DFT results

Q: What does PBEsol on HSE06 geometries give for O on N's site next to O on N's site in wurtzite AlN in P63mc (charge -1, spin 1/2, about C1 symmetry, nucleus: Al with 1 O at 1.91 Å and 3 N at 1.93 to 1.98 Å, with the most spin) (remark: this charge is never the stable one)?
A: The quadrupole coupling constant CQ(²⁷Al) is -2.57 MHz and the N↑ − N↓ in the atom's Voronoi cell is 0.153 electrons.

Task: estimate the PBEsol on HSE06 geometries result for the hafnium–silicon complex (HfAl–SiAl) in corundum (aluminum(III) oxide) (charge -1, spin 1/2, about C3 symmetry, nucleus: Al with 6 O at 1.84 to 1.99 Å, 3.23 Å from the atom with the most spin, mean of 3 alike) (remark: this charge is never the stable one).
Answer: quadrupole coupling constant CQ(²⁷Al) -3.27 MHz and N↑ − N↓ in the atom's Voronoi cell -0.001 electrons